DFT results

formula & space group & system & functional & heat of formation [eV per atom] \\
\hline
trigonal Li$_{2}$CoO$_{2}$ & P$\bar{3}$m1 & - & hybrid DFT (HSE06) & -1.73 \\
tetragonal Ta$_{2}$Ni$_{7}$Se & P4/nmm & spin-paired calculation & r²SCAN+rVV10 & -0.29 \\